Computed values

Within r²SCAN+rVV10, ordered In0.5Ga0.5Sb(11-20) surface [No. 156] (4.5 Å film) (remark: doubtful: it includes the strain energy of another functional's geometry) is found to have a specific surface energy of 0.46 J/m2. Within LDA, a Va_{N}^{0} center in w-boron nitride (48-atom cell, N-rich) (remark: doubtful: it includes the strain energy of another functional's geometry) is found to have a defect formation enthalpy ΔHf of 9.26 eV. As measured, MoS2 (P63/mmc) has an electron affinity of 4 eV. Within r²SCAN, a sheet of 3R-MoS2 [R3m] (2 layers) (remark: doubtful) is found to have an electron affinity (EA) of 4.27 eV. As measured, InSb (F-43m) has a Debye temperature of 202 K. Within LDA, zinc blende indium monoantimonide [No. 216] (remark: doubtful: the k-mesh, or the interpolation on it, may be too coarse) is found to have an elastic Debye temperature θD of 169.8 K. Within r²SCAN+D3(BJ), cubic perovskite caesium lead chloride (remark: doubtful: it includes the strain energy of another functional's geometry) is found to have an enthalpy of formation of -1.79 eV atom⁻¹. Within PET-OMAD-S (machine-learned potential), Mg6SiGe2(001) surface [No. 71] (13.5 Å film) is found to have a specific surface energy of 0.83 J/m2. Experimentally, CdSnP2 (chalcopyrite, I-42d) has an electron affinity of 4.41 eV. The (11-20) surface of CdSnP2 [P3m1] (4.2 Å film) was studied in GGA-PBEsol, where its electron affinity (EA) equals 4.04 eV. A Va_{Te}^{0} center in ordered AlTe0.25Se0.5S0.25 [No. 156] (32-atom cell, from the pure elements) was studied in LDA (remark: doubtful: it includes the strain energy of another functional's geometry), where its defect formation enthalpy ΔHf equals 1.91 eV. fcc calcium metal(110) surface (17.4 Å film) was studied in GGA-PBEsol, where its mean density of states in a window of roughly ±0.2 eV centred on EF equals 1.347 states/eV per atom. PbSiC2(11-20) surface [No. 160] (3.4 Å film) was studied in GGA-PBEsol, where its valence band maximum below the vacuum level equals 4.80 eV. Within GGA-PBEsol, a Be_{Ga} center (site 1 of 2) in ordered In0.4Ga0.6As [No. 22] (1 in 9) is found to have a unit-cell parameter a of 5.775 Å, a lattice parameter b of 5.764 Å, a unit-cell edge length c of 29.19 Å, a mean distance between the dopant and its 4 nearest neighbours of 2.284 Å and a per-atom volume change ΔV/V0 of -2.034 %. MgZnSe2 [P3m1] was studied in GGA-PBE, where its unit-cell parameter a equals 4.142 Å, its unit-cell edge length c equals 13.58 Å, its calculated density equals 4.074 g/cm³, its avg. NN distance rNN equals 2.519 Å and its minimum interatomic distance equals 2.485 Å. hcp Ru [P63/mmc] was studied in GGA-PBE, where its mean density of states in a window of roughly ±0.4 eV centred on EF equals 0.848 states/eV per atom. The (110) surface of KNaAu2 [P4/mmm] (8.0 Å film) was studied in GGA-PBE, where its mean density of states in a window of roughly ±0.2 eV centred on EF equals 0.140 states/eV per atom. WGeSi [No. 123] was studied in GGA-PBE (remark: doubtful: it includes the strain energy of another functional's geometry), where its enthalpy of formation equals -0.09 eV atom⁻¹. Within PBE+D3(BJ), an As_{Se} center (3-fold site) in ordered Sb2Se1.5Te1.5 [No. 2] (1 in 9) is found to have a calculated electronic gap between occupied and empty levels of 0.000 eV.